First-principles data

crystal & space group & case & method & result \\
\hline
Ta2SiGe & Amm2 & - & LAK & volume per atom 16 Å^3/atom \\
Zr3TiSe2Te6 & P2/m & +2% biaxial strain in the (001) plane & DFT (LDA) & D(E) averaged from about 0.4 eV below to about 0.4 eV above E$_F$ 0.395 states/eV per atom \\